1. monoclinic HfO₂(001) hydroxylated to 7.6 bridged OH groups/nm², surface O atom (bonded to 2 Hf, and to Al of the adsorbate; 0.2 Å below the adsorbate-free surface's top heavy atom) beside the adsorbed product of the step O-H* + AlMe2Cl → O-AlMeCl* + CH4, surface concentration Γ = 0.95 nm⁻²: r²SCAN ΔSCF on r²SCAN+rVV10 geometries (remark: its lab check passed, but had no case like this; the product may have lower forms) O 1s core ionization energy (relative to the vacuum level of the surface with no adsorbate, calibrated using one experimental peak) 535.70 eV, O 1s relative binding energy (substrate line set to zero) 0.40 eV, O 1s initial-state shift vs. the substrate line -0.01 eV, O 1s core-level shift from the substrate line (final-state part only) 0.41 eV